Computed values

| Crystal | Space group | System | experimental value | Functional | Remark | Result |
|---|---|---|---|---|---|---|
| Ti2SSe3 | - | sheet, +1.5% uniaxial strain in its plane, at right angles to a shortest lattice vector, other dimensions held | - | DFT-PBEsol | doubtful | density of states within about 0.2 eV of the Fermi level 0.223 states/eV per atom |
| Sn₄Ag₃Au | P2/m | - | - | DFT-PBEsol | - | density of states within about 0.2 eV of the Fermi level 0.357 states/eV per atom |
| Si2CGe | Pmn21 | +2.4% shear strain between [001] and [010] | - | PBE+D3(BJ) | - | density of states within about 0.2 eV of the Fermi level 0.130 states/eV per atom |
| WMo2CrN4 | P3m1 | - | - | LDA (VWN) | doubtful | density of states within about 0.2 eV of the Fermi level 0.498 states/eV per atom |
| MnFePt6 | P4/mmm | +3% biaxial strain in the (001) plane | - | DFT-PBE | - | density of states within about 0.2 eV of the Fermi level 0.847 states/eV per atom; spin polarisation near the Fermi level 1.29 %; largest spin moment on one atom 3.864 μB; energy relative to the unstrained cell 20.00 meV/atom; mean in-plane stress, positive in tension 6.670 GPa |
| CrNbS4 | P-6m2 | +0.5% biaxial strain in the (0001) plane | - | DFT-PBE | doubtful | density of states within about 0.2 eV of the Fermi level 0.498 states/eV per atom |
| Sr2VSnS6 | P-3m1 | at 4.5 GPa | - | DFT-PBE | - | density of states within about 0.2 eV of the Fermi level 0.304 states/eV per atom; spin polarisation near the Fermi level 90.18 %; largest spin moment on one atom 1.068 μB |
| C15 MgZn2 | Fd-3m | - | - | PW91 | - | density of states within about 0.2 eV of the Fermi level 0.217 states/eV per atom |
| CoAg2Cu | Pmm2 | - | - | DFT-PBE | - | density of states within about 0.2 eV of the Fermi level 0.934 states/eV per atom; spin polarisation near the Fermi level -67.56 %; largest spin moment on one atom 1.631 μB |
| rock-salt LaS | Fm-3m | - | - | DFT (LDA) | - | density of states within about 0.2 eV of the Fermi level 0.543 states/eV per atom; mean Fermi velocity 7.231 10⁵ m/s; shear modulus (Hill average) 44.61 GPa; Young's modulus (Hill average) 115.9 GPa; elastic constant C11 236.3 GPa; elastic constant C12 25.71 GPa |
| Cu₂Pt₂Co | R3m | - | - | DFT-PBEsol | - | density of states within about 0.2 eV of the Fermi level 0.773 states/eV per atom; spin polarisation near the Fermi level -53.40 %; largest spin moment on one atom 1.787 μB |
| InSc₃B | Pm-3m | at the lattice parameters of Sc₃InN | - | PW91 | - | density of states within about 0.2 eV of the Fermi level 0.919 states/eV per atom |
| B1 InAs | - | - | InAs (F-43m): shear modulus 28 GPa, Young's modulus 74 GPa | DFT-PBEsol | - | density of states within about 0.2 eV of the Fermi level 0.564 states/eV per atom; mean Fermi velocity 8.504 10⁵ m/s; shear modulus (Hill average) 28.46 GPa; Young's modulus (Hill average) 75.48 GPa; elastic constant C11 152.1 GPa; elastic constant C12 32.52 GPa |
| AlZrB₄ | Pmmm | - | - | r2SCAN+rVV10 | - | density of states within about 0.2 eV of the Fermi level 0.145 states/eV per atom |
| TaHfSe4 | P-6m2 | on the lattice of TaMoSe4 | - | PBE+D3(BJ) | - | density of states within about 0.2 eV of the Fermi level 0.580 states/eV per atom |
| HfTiNb2Si4 | Pmmm | - | - | DFT-PBE | - | density of states within about 0.2 eV of the Fermi level 0.538 states/eV per atom |